First-principles data

PbSnS2 [C2/m] was studied in r²SCAN, where its a-axis lattice constant equals 13.80 Å, its unit cell dimension b equals 4.169 Å, its c-axis length equals 7.236 Å, its mass density equals 6.324 g cm⁻³, its average nearest-neighbor distance ⟨dNN⟩ equals 2.911 Å and its β (conventional cell) equals 100.2 °. Experimentally, PbSnS2 (teallite, Pnma) has a density of 6.5 g/cm³ (298 K, X-ray cell volume).

the (1 1 0) As2Cd surface [Pna2_1, #33] (9.9 Å thin film) was studied in PBEsol+D3(BJ) (remark: doubtful: it includes the strain energy of another functional's geometry), where its surface energy σ equals 0.65 J/m2.

Within r2SCAN+SOC, the (1 1 0) SZr3 surface [I-4, #82] (15.2 Å thin film) is found to have an E_vac − EF of 3.19 eV.

Within HSE12s, the (11-20) Ga2LaMgNi2 surface [P-3m1, #164] (6.3 Å thin film) (remark: doubtful: it includes the strain energy of another functional's geometry) is found to have a surface energy σ of 1.27 J/m2.

Within HSE03, Ti6HfCN6 [R3m] is found to have a density of states N(E) averaged over approximately EF ± 0.4 eV of 0.320 states/eV per atom.

Within HISS, the Vac_Cu× defect in Cu2NiPt [I4/mmm, #139] (supercell size: 32 atoms) (remark: doubtful) is found to have a net magnetic moment of the simulation cell (spin only) of 7.723 Bohr magnetons.

A sheet of TiS2I2 [P-1] (2 layers) was studied in HSE06+D3, where its CBM depth below vacuum equals 4.65 eV.

The Zn_Cu defect in Cu2In2S3Te [C2, #5] (1 out of 8) was studied in r²SCAN, where its a-axis lattice constant equals 12.80 Å, its unit cell dimension b equals 5.742 Å, its c-axis length equals 5.721 Å, its average of the 4 shortest interatomic distances from the doping site equals 2.437 Å and its relative change in volume per atom equals 1.584 %.

the (1 1 0) CoMn2Sn surface [F-43m, #216] (6.3 Å thin film) was studied in PBEsol (remark: doubtful: the cells may be in different spin or electronic states, so their differences needn't come from the stated change), where its density of states N(E) averaged over approximately EF ± 0.2 eV equals 0.882 states/eV per atom, its spin polarization ratio near the Fermi energy equals -18.95 % and its max. atomic spin moment ms equals 3.608 Bohr magnetons.

the (0 1 0) LiNaSe2Zn surface [C2/m, #12] (8.1 Å thin film) was studied in optB88-vdW (remark: doubtful: it includes the strain energy of another functional's geometry), where its surface energy σ equals 0.57 J/m2.

the (1 0 0) Ba2Bi2In3 surface [C2/m, #12] (17.3 Å thin film) was studied in PBEsol, where its surface energy σ equals 0.45 J/m2.

Within PBEsol, the (0 1 0) MoN3Y surface [P2_1/m, #11] (7.3 Å thin film) is found to have an ionization potential of 4.25 eV.

Within r2SCAN+SOC, the (11-20) surface of Ti3WAl2C2 [P3m1] (7.5 Å film) is found to have a computed bandgap of 0.00 eV.

the (0 0 1) BaNiSb surface [P2_13, #198] (3.4 Å thin film) was studied in PBEsol, where its surface energy σ equals 0.72 J/m2.

The Pt_Pd defect (next to 5 Mn and 9 Pd) in Mn2Pd3 [I4/mmm, #139] (16.7% Pt substitution) was studied in r2SCAN+rVV10 (remark: not the ground state), where its net magnetic moment of the simulation cell (spin only) equals 18.54 Bohr magnetons and its max. atomic spin moment ms equals 4.212 Bohr magnetons.

Within vdW-DF2, a (101) surface slab of CoIn2 (~8 Å thick, outermost Co replaced by Ir) is found to have a density of states N(E) averaged over approximately EF ± 0.2 eV of 0.667 states/eV per atom, a spin polarization ratio near the Fermi energy of -5.13 % and a max. atomic spin moment ms of 0.343 Bohr magnetons.

Within r²SCAN, the P_Te defect (site 2 of 7) in Ge5SeSn3Te7 [P1, #1] (1 out of 14) (remark: doubtful: it includes the strain energy of another functional's geometry) is found to have a substitution energy of 0.54 eV.

Within r2SCAN+D3(BJ)-ATM, the Cd_Ag defect in Ag3NbS4 [P-43m, #215] (1 out of 12) is found to have a net magnetic moment of the simulation cell (spin only) of 1 Bohr magnetons and a max. atomic spin moment ms of 0.283 Bohr magnetons.

The Cr_B× defect (site 2 of 3) in B2Cr [P6_3/mmc, #194] (supercell size: 48 atoms) was studied in r2SCAN+rVV10, where its density of states N(E) averaged over approximately EF ± 0.4 eV equals 0.358 states/eV per atom.

Within r²SCAN, O5TaV [P4/nmm, #129] is found to have a computed width of the largest electronic gap close to EF of 2.186 eV and a computed energy separation between the highest filled and lowest empty states of 2.186 eV.

Within r²SCAN, C substituting for N in HfTiN2 [R-3m] (1 in 14) is found to have an a-axis lattice constant of 3.124 Å, a c-axis length of 15.15 Å, an average of the 6 shortest interatomic distances from the doping site of 2.173 Å and a relative change in volume per atom of 0.513 %.

Within r²SCAN, the Pb_Sn defect in Au4Ca3Sn [R-3m, #166] (1 out of 4) is found to have an a-axis lattice constant of 5.038 Å, a c-axis length of 24.85 Å, an average of the 14 shortest interatomic distances from the doping site of 3.318 Å and a relative change in volume per atom of 0.770 %.

Within r²SCAN, the Fe_Al defect (next to 6 Al and 8 Ru) in Al3Ru2 [I4/mmm, #139] (1 out of 15) is found to have a density of states N(E) averaged over approximately EF ± 0.4 eV of 0.306 states/eV per atom, a spin polarization ratio near the Fermi energy of 0.82 %, a net magnetic moment of the simulation cell (spin only) of 3.15 Bohr magnetons and a max. atomic spin moment ms of 3.167 Bohr magnetons.

Within r²SCAN, the He_i× defect in glaserite-type Cs3Mo2NaO8 (supercell size: 28 atoms) is found to have a max. displacement of host atoms of 0.559 Å.

The (110) surface of VNi2Ga [Fm-3m] (8.1 Å film) was studied in LDA, where its density of states N(E) averaged over approximately EF ± 0.2 eV equals 1.050 states/eV per atom.

Within optB88-vdW, N substituting for S (next to 1 Mo and 2 Nb) in NbMo2ReS8 [Pmm2] (1 in 16) is found to have a density of states N(E) averaged over approximately EF ± 0.4 eV of 0.399 states/eV per atom.

Within SevenNet-l3i5 (machine-learned potential), the Co_Ir× defect (next to 8 Co and 4 Ir) in Co5Ir3 [I4/mmm, #139] (32-atom simulation cell, Ir-rich chemical potentials) is found to have a formation energy of -0.26 eV.

the (11-20) C2InSiTi4 surface [P-6m2, #187] (4.6 Å thin film) was studied in HSE06 (remark: doubtful: it includes the strain energy of another functional's geometry), where its surface energy σ equals 2.43 J/m2.

Within WC, the (11-20) F6KMnV surface [P312, #149] (10.9 Å thin film) is found to have a max. atomic spin moment ms of 4.600 Bohr magnetons.

The Vac_Ti× defect (site 1 of 2) in HfO6Ti2 [Cm, #8] (supercell size: 36 atoms) was studied in HSE06 (remark: doubtful: the cell isn't fully relaxed), where its computed width of the largest electronic gap close to EF equals 1.978 eV, its computed energy separation between the highest filled and lowest empty states equals 1.978 eV, its net magnetic moment of the simulation cell (spin only) equals 4 Bohr magnetons and its max. atomic spin moment ms equals 0.864 Bohr magnetons.

Within PET-OMAD-S (machine-learned potential), the (100) surface of CsAlTe2 [I4/mcm] (9.0 Å film) is found to have a surface energy σ of 0.15 J/m2.

Within r²SCAN, the (1 0 0) GaLa4Sb surface [C2/c, #15] (4.1 Å thin film) is found to have a surface energy σ of 0.99 J/m2.